| Crystal | System | Functional | Remark | Shortest distance from the molecule's H to an inhibitor's O [angstrom] | Height of the precursor's Hf relative to the undisturbed layer's topmost non-H atom [angstrom] | net QTAIM (Bader) charge of the adsorbed species [e] |
|---|---|---|---|---|---|---|
| amorphous SiO2 with 4.1 OH per nm² | bis(cyclopentadienyl)dimethylhafnium adsorbed on a full inhibitor layer of acetic acid (bound by AcOH + OH* → C2H3O2* + H2O; 3.4 per nm²), 1.45 nm² cell | r2SCAN+rVV10 | one patch of a glass that a learned potential made; the slab has a lower form | 2.60 | 1.0 | 0.03 |